First-principles data

Crystal  System  Functional  Remark  ⁶⁹Ga isotropic hyperfine coupling [MHz]  Anisotropic part (A∥ − a_iso)/2 of the ⁶⁹Ga hyperfine interaction [MHz]
gallium nitride (GaN)  nearest-neighbor In(Ga)–Mn(Ga) pair, charge +1, spin 3/2, about C1 symmetry, nucleus: Ga with 4 N at 1.92 to 1.95 Å, 3.26 Å from the atom with the most spin  DD-PBE0 on HSE06 geometries  the isotropic part lacks core polarization  26.2  2.03